Simulation summary

Within PBEsol on rescaled r2SCAN geometries, C in an interstitial position (Cᵢ) in Os (osmium) in P6₃/mmc (preferred site, C with 6 Os nearest neighbors, CH₄ as C source and H₂ as by-product) (remark: the same calculation in r2SCAN missed its lab check on heats of solution) is found to have a solution energy E_sol excluding zero-point energy of 4.36 eV and a solution energy including r2SCAN zero-point energy of 3.83 eV.

an extra Hf atom in hydrogenated amorphous silicon nitride (SiN:H) with 20% H (charge +3, Fermi level at mid-gap, mean over cells' lowest sites) was studied in r²SCAN (remark: not checked against measurements; the glass is a bond-switching model; the guest binds to a flaw of the glass in some cells), where its solution energy with respect to elemental bulk Hf equals 2.92 eV and its solution energy relative to a free hafnium atom equals -3.45 eV.

Within PBEsol on r2SCAN geometries, Os in an interstitial position (Osᵢ) in NbSi₂ (niobium disilicide) in P6₂22 (remark: not checked against measurements) is found to have an Os defect formation energy (reference: elemental bulk Os) of 3.31 eV.

Within PBEsol on rescaled RPBE geometries, Br trapped at a vacancy in Ni in Fm-3m (ferromagnetic, Br next to 12 Ni, including the vacancy's formation, Br taken from HBr with release of H2) (remark: not checked against measurements) is found to have a solution energy E_sol excluding zero-point energy of 2.67 eV and an E_sol incl. RPBE ZPE of 2.66 eV.

Re on Ni's site in Ni3Si in Pm-3m (rich limits set by the pure elements or spontaneous vacancies, ignoring other compounds) was studied in r²SCAN (remark: not checked against measurements), where its Re impurity formation energy in the Ni-rich limit, referenced to bulk Re equals 1.62 eV and its Re impurity formation energy in the Si-rich limit, referenced to bulk Re equals 1.05 eV.

Within PBEsol on r2SCAN geometries, Rh on N's site in Ta4N5 in I4/m (the lowest of the inequivalent sites, rich limits set by the pure elements or spontaneous vacancies, ignoring other compounds) (remark: not checked against measurements) is found to have a Rh impurity formation energy in the Ta-rich limit, referenced to bulk Rh of 1.13 eV and a Rh impurity formation energy in the N-rich limit, referenced to bulk Rh of 3.40 eV.

Within DD-PBE0 on r2SCAN geometries, amorphous Ta₂O₅ with one added Ir atom (q = +2, midgap Fermi level, mean over the most stable site in each supercell) (remark: not checked against measurements; a learned potential made the glass) is found to have a solution energy relative to a free iridium atom of -4.68 eV.

K on Si's site in Ti3SiC2 in P63/mmc was studied in RPBE on r2SCAN geometries (remark: not checked against measurements), where its solution energy of K relative to bulk K and bulk Si equals 4.74 eV.

Within r²SCAN, Cl in an interstitial position (Clᵢ) in CoSi (cobalt monosilicide) in P2₁3 (stablest site, Cl surrounded by 2 Co and 2 Si atoms, host Si shifted off lattice sites, Cl reservoir: Cl₂ gas) (remark: not checked against measurements; the small cell strains the interstitial, raising its energy) is found to have a solution energy E_sol excluding zero-point energy of 8.89 eV and a solution energy E_sol including zero-point energy of 8.95 eV.

A substitutional Li impurity at the Mo site (Li_Mo) in Mo₂C (dimolybdenum carbide) in Pbcn was studied in optB86b-vdW on r2SCAN geometries (remark: not checked against measurements), where its solution energy of Li relative to bulk Li and bulk Mo equals 0.80 eV.

Within rev-vdW-DF2 on r2SCAN+rVV10 geometries, one Cl2 molecule in amorphous SiO₂ containing one OH for every six silicon atoms (simulated as Si₃₆O₇₅H₆) (guest in the most stable position of one cell, its centre 2.83 Å from the nearest atom of the empty glass, nearest guest–host pair Cl–O at 2.58 Å) (remark: not checked against measurements; the glass is a bond-switching model) is found to have an E_sol (vs. free gas, < 0 if bound) of -0.34 eV.

A substitutional Rh impurity at the Ti site (Rh_Ti) in TiB₂ (titanium diboride) in P6/mmm (chemical potentials bounded by the elemental phases or spontaneous vacancy formation, competing compounds not considered) was studied in PBEsol on r2SCAN geometries (remark: not checked against measurements; may not be converged with the cell's size), where its Rh impurity formation energy in the Ti-rich limit, referenced to bulk Rh equals 4.54 eV and its Rh impurity formation energy in the B-rich limit, referenced to bulk Rh equals 1.16 eV.

N bound to a monovacancy in Ag (silver) in Fm3̄m (N coordinated by 5 Ag, vacancy formation energy included, N from NH₃ releasing H₂) was studied in RPBE on rescaled r2SCAN geometries (remark: not checked against measurements; a site further from the vacancy may bind it more), where its solution energy E_sol excluding zero-point energy equals 4.85 eV and its solution energy including r2SCAN zero-point energy equals 4.41 eV.

Within optB86b-vdW on r2SCAN geometries, Pd on Sc's site in ScAl in Pm-3m (rich limits set by the pure elements or spontaneous vacancies, ignoring other compounds) (remark: not checked against measurements; may not be converged with the cell's size) is found to have a Pd impurity formation energy in the Sc-rich limit, referenced to bulk Pd of -0.44 eV and a Pd impurity formation energy in the Al-rich limit, referenced to bulk Pd of -1.39 eV.

Within r²SCAN, a substitutional Sb impurity at the Si site (Sb_Si) in CoSi₂ (cobalt disilicide) in Fm3̄m (chemical potentials bounded by the elemental phases or spontaneous vacancy formation, competing compounds not considered) (remark: not checked against measurements) is found to have a Sb impurity formation energy in the Co-rich limit, referenced to bulk Sb of 1.12 eV and a Sb impurity formation energy in the Si-rich limit, referenced to bulk Sb of 1.73 eV.

Ca on Ti's site in Ti2CN in I41/amd (an ordered alloy) was studied in r²SCAN (remark: not checked against measurements), where its solution energy of Ca relative to bulk Ca and bulk Ti equals 3.57 eV.

A substitutional Ge impurity at the Ti site (Ge_Ti) in TiSi₂ (titanium disilicide) in Cmcm (chemical potentials bounded by the elemental phases or spontaneous vacancy formation, competing compounds not considered) was studied in optB86b-vdW on r2SCAN geometries (remark: not checked against measurements), where its Ge impurity formation energy in the Ti-rich limit, referenced to bulk Ge equals 4.72 eV and its Ge impurity formation energy in the Si-rich limit, referenced to bulk Ge equals 3.03 eV.

A substitutional Sc impurity at the Ru site (Sc_Ru) in RuSi (ruthenium monosilicide) in Pm3̄m was studied in r²SCAN (remark: not checked against measurements; may not be converged with the cell's size), where its solution energy of Sc relative to bulk Sc and bulk Ru equals 2.17 eV.

Within r²SCAN, Ni on C's site in MoC in P-6m2 (remark: not checked against measurements) is found to have a solution energy of Ni relative to bulk Ni and diamond of 4.82 eV.

Within RPBE on r2SCAN geometries, a substitutional Li impurity at the Au site (Li_Au) in AuAl₂ (purple plague) in Fm3̄m (remark: not checked against measurements) is found to have a solution energy of Li relative to bulk Li and bulk Au of 2.22 eV.

The bound F–vacancy pair, with the vacancy on the Si site, in NiSi₂ (nickel disilicide) in Fm3̄m (F coordination: 1 Si + 1 Ni, incl. E_f(V_Si) vs. elemental Si, F source: HF, H₂ released) was studied in PBEsol on rescaled r2SCAN geometries (remark: not checked against measurements), where its solution energy E_sol excluding zero-point energy equals 2.15 eV and its solution energy including r2SCAN zero-point energy equals 2.09 eV.

A substitutional Ge impurity at the Rh site (Ge_Rh) in RhAl (rhodium aluminide) in Pm3̄m (chemical potentials bounded by the elemental phases or spontaneous vacancy formation, competing compounds not considered) was studied in RPBE on r2SCAN geometries (remark: not checked against measurements), where its Ge impurity formation energy in the Rh-rich limit, referenced to bulk Ge equals 3.33 eV and its Ge impurity formation energy in the Al-rich limit, referenced to bulk Ge equals 1.74 eV.

an extra Ir atom in amorphous Ga2O3 (charge +2, Fermi level at mid-gap, mean over cells' lowest sites) was studied in PBEsol on r2SCAN geometries (remark: not checked against measurements; a learned potential made the glass; charge or spin leaves the guest in some cells; the glass settled further in some cells), where its solution energy with respect to elemental bulk Ir equals 1.38 eV and its solution energy relative to a free iridium atom equals -6.99 eV.

Within RPBE on r2SCAN geometries, a substitutional Ca impurity at the vanadium site (Ca_V) in V₂N (divanadium nitride) in P3̄1m (remark: not checked against measurements) is found to have a solution energy of Ca relative to bulk Ca and bulk V of 3.10 eV.